First-principles data

Formula, System, Functional, Remark, "Common logarithm of the fraction of sites occupied by the intact molecule at equilibrium at 250 °C, disregarding reactions"
β-Si3N4(0001) with 6.0 Si-H and 6.0 NH per nm², "(dimethylamino)trimethylsilane adsorbed, 1.50 nm² cell, gas at 10 Pa", transition-state theory on r²SCAN+rVV10, not checked against measurements, -8.9